Calculated properties

| crystal | symmetry | system | theory | remark | result |
|---|---|---|---|---|---|
| NbW2S6 | Cm | - | DFT-HSE06 | - | theoretical bandgap energy 0.00 eV |
| Ca2CoOsO6 | I4/m | - | DFT-r2SCAN | - | minimum optical phonon frequency ω_min at the Γ point (imaginary modes negative) -105.9 1/cm |
| Ru2Si3 | P-3m1 | - | PET-OMAD-S (machine-learned potential) | - | formation enthalpy -0.50 eV/atom |
| BaSn | P63/mmc | - | DFT-r2SCAN | - | a 5.761 Å; c lattice constant 6.053 Å; calculated density 4.887 g cm⁻³; ⟨d_NN⟩ 3.340 Å; closest interatomic contact involving tin 3.027 Å |
| Ni4Sc3Zn2 | C2/m | - | mBEEF | doubtful: it includes the strain energy of another functional's geometry | formation enthalpy -0.43 eV/atom |
| GaRhZn2 | P21/m | (001)-plane biaxial strain: -0.5% | DFT-r2SCAN | - | a 5.171 Å; cell parameter along the b axis 4.113 Å; c lattice constant 5.324 Å; calculated density 9.030 g cm⁻³; ⟨d_NN⟩ 2.492 Å; d_min(Zn–first shell) 2.418 Å |
| PtS6Ti2 | C2/m | 6 GPa | HISS | - | theoretical smallest valence-to-conduction band gap at the same k-point 0.783 eV; directional harmonic mean hole mass ⟨1/m_h*⟩⁻¹ 0.444 m_e |
| ZrIr2Co | P4/mmm | -1.2% biaxial strain in the (100) plane | DFT-r2SCAN | - | mean atomic volume 14.4 Å3/atom |
| Mg8Cu5AuGe2 | C2/m | at 8 GPa | DFT-PBEsol | - | mean atomic volume 14.8 Å3/atom |
| F6FePt | P-31c | spins antiparallel between neighbouring (0001) planes | DFT-r2SCAN | - | N(E) within ~0.4 eV of E_F 0.515 states/eV per atom; spin polarization P close to the Fermi level 17.96 %; maximum local spin moment 4.078 μB |
| CuNiPd2Sn4 | C2/m | under uniaxial strain of +2.4% in the [001] direction | DFT-r2SCAN | - | mean atomic volume 19.0 Å3/atom |
| HfSTe5Zr2 | Cm | (001)-plane biaxial strain: -1% | DFT (LDA) | - | N(E) within ~0.2 eV of E_F 0.245 states/eV per atom |
| CoRu | P-3m1 | - | DFT-HSE06 | - | magnetic moment per atom 2.04 μB per atom |
| S6SnZr2 | P-3m1 | - | r2SCAN+D3(BJ) | - | mean atomic volume 22.7 Å3/atom |
| V3Te | I-42m | - | AM05 | - | N(E) within ~0.4 eV of E_F 1.065 states/eV per atom |
| RuCoNiCu2Al5 | Amm2 | -1.2% uniaxial strain along [001] | rMS-RPBEl | - | N(E) within ~0.2 eV of E_F 0.255 states/eV per atom; spin polarization P close to the Fermi level 9.98 %; maximum local spin moment 0.575 μB |